Calculated properties

* CuNb2O6 (space group P-1): r2SCAN+U electrons per atom (filled shells, Cu 3d) 9.2, band centre from the valence band top (filled shells, Cu 3d) -3.11 eV, electrons per atom (filled shells, Nb 4d) 2.5, band centre from the valence band top (filled shells, Nb 4d) -3.76 eV, electrons per atom (filled shells, O 2p) 4.9, band centre from the valence band top (filled shells, O 2p) -2.58 eV
* La2Ir4GaSn3 (space group P-4m2, no. 115): r²SCAN absorption of a small sphere in water (400 to 700 nm) 17 μm²/μm³, absorption of a small sphere in water (700 to 1350 nm) 5.9 μm²/μm³